C in Fd-3m, interstitial C next to interstitial H, charge 0, Cs symmetry, atom: the defect's C, with 1 H and 3 C as neighbours; DFT (r2SCAN); largest wavenumber from the one-atom partial Hessian (rest of the lattice frozen): 1455 cm⁻¹; ν̃_E (intermediate-stiffness axis, all other atoms fixed): 1265 cm⁻¹; lowest principal Einstein frequency of the atom with the rest of the lattice held fixed: 1179 cm⁻¹
GaN, complex of In substituting for Ga and F substituting for N, charge +2, Cs symmetry, atom: the defect's F, with 3 Ga and 1 In as neighbours; DFT (r2SCAN); largest wavenumber from the one-atom partial Hessian (rest of the lattice frozen): 298 cm⁻¹; ν̃_E (intermediate-stiffness axis, all other atoms fixed): 237 cm⁻¹; lowest principal Einstein frequency of the atom with the rest of the lattice held fixed: 227 cm⁻¹; ωE (stiffest axis, all other atoms clamped, 72-site cell, 1 k-point): 300 cm⁻¹
4H-SiC, complex of an interstitial F atom and Mg substituting for Si, 4H polytype, charge +1, C1 but nearly Cs symmetry, atom: the defect's F, with 1 C and 1 Mg as neighbours; DFT (r2SCAN) (remark: the ground state's spin is unsure); largest wavenumber from the one-atom partial Hessian (rest of the lattice frozen): 756 cm⁻¹; ν̃_E (intermediate-stiffness axis, all other atoms fixed): 219 cm⁻¹; lowest principal Einstein frequency of the atom with the rest of the lattice held fixed: 160 cm⁻¹
h-BN in P6₃/mmc, complex of C substituting for B and C substituting for B, at the measured lattice, charge +1, C2v symmetry, atom: the other of the defect's two C, with 3 N as neighbours; hybrid DFT (HSE06); largest wavenumber from the one-atom partial Hessian (rest of the lattice frozen): 1189 cm⁻¹
θ-Al₂O₃ in C2/m, complex of a vacancy on the O sublattice and Si substituting for Al, charge -1, at a 3-fold site of O, C1 symmetry, atom: the defect's Si, with 3 O and 1 Al as neighbours; PBEsol at r2SCAN's lattice; largest wavenumber from the one-atom partial Hessian (rest of the lattice frozen): 496 cm⁻¹
zircon-type HfSiO₄, complex of a vacancy on the Hf sublattice and P substituting for Si, charge -3, C2v symmetry, atom: the defect's P, with 4 O as neighbours; DFT (r2SCAN); largest wavenumber from the one-atom partial Hessian (rest of the lattice frozen): 837 cm⁻¹; ν̃_E (intermediate-stiffness axis, all other atoms fixed): 754 cm⁻¹; lowest principal Einstein frequency of the atom with the rest of the lattice held fixed: 639 cm⁻¹
AlAs, complex of an interstitial H atom and Te substituting for As, charge 0, C3v symmetry, atom: the defect's H, with 1 Al as neighbours; DFT (r2SCAN); largest wavenumber from the one-atom partial Hessian (rest of the lattice frozen): 1538 cm⁻¹; ν̃_E (intermediate-stiffness axis, all other atoms fixed): 727 cm⁻¹; lowest principal Einstein frequency of the atom with the rest of the lattice held fixed: 726 cm⁻¹
monoclinic ZrO2 in P21/c, Mg on Zr's site, charge -2, C1 symmetry, atom: the defect's Mg, with 7 O as neighbours; RPBE at r2SCAN's lattice; largest wavenumber from the one-atom partial Hessian (rest of the lattice frozen): 309 cm⁻¹